Crystal; Space group; Case; Functional; Wavenumber of the lowest-lying optical phonon at the Brillouin zone centre (negative if imaginary) [1/cm]
LuPdZnAl; F-43m; -; PW91; 103.5
NbTaY2O8; C2, No. 5; under uniaxial strain of -1.5% in the [001] direction; PBEsol; 126.9
SnSb2S2Te2; -; freestanding sheet, biaxial strain ε∥ = +0.5%; PBEsol; 31.52
HfSiSe (hafnium silicon selenide); P4/nmm, No. 129; +2% (001) biaxial strain; r2SCAN; 88.46
V2TiBaO8; I-4m2, No. 119; -; SevenNet-l3i5 (machine-learned potential); -248.7
ordered HgSe0.75Te0.25; Pmm2, No. 25; -; Stillinger-Weber (force field); 41.88
V2SnNiO8; C2/m, No. 12; -; PET-OMat-S (machine-learned potential); 136.2
TaCrC2; P4/mmm, No. 123; -; PET-OMat-S (machine-learned potential); 109.8
GeBiSbS4; I-4m2, No. 119; -; PET-MAD-S 1.6 (machine-learned potential); -210.8
NbTi2N3; P-3m1, No. 164; -; PET-MAD-S 1.6 (machine-learned potential); 142.1
Ag2SeBr6; Fm-3m, No. 225; -; r2SCAN; -81.91
tetradymite-type Sb2SeTe2; -; -; PBE+D3(BJ); 49.43
CrHfN2; Imm2, No. 44; -; PET-OMat-S (machine-learned potential); 92.14
MoTaS4; P-6m2, No. 187; +0.5% (0001) biaxial strain; PBE+D3(BJ); 26.80
hcp aluminium; P6_3/mmc, No. 194; +0.5% (0001) biaxial strain; rVV10; 140.5
BN (boron nitride); -; freestanding sheet; rSCAN; 833.3
NiAs-type CuSn; -; -; PBEsol; 125.2
Pb2NCl; R-3m, No. 166; -; PET-MAD-S 1.6 (machine-learned potential); 50.43
InAs (indium(III) arsenide); -; uniaxial ε_[111] = +2%, ε⊥ = 0; r2SCAN; 202.1
δ1-molybdenum mononitride; -; -; PBEsol; 510.0
V2HfC3; C2/m, No. 12; -; SevenNet-l3i5 (machine-learned potential); 96.37
LiCu2Ni; P4/mmm, No. 123; -; LDA; 178.8
Zn3S2Se; P3m1, No. 156; pressurized to 1.5 GPa; Stillinger-Weber (force field); 81.39
Ni3CoGe2Si2; Pm, No. 6; -; PET-OMat-S (machine-learned potential); 124.5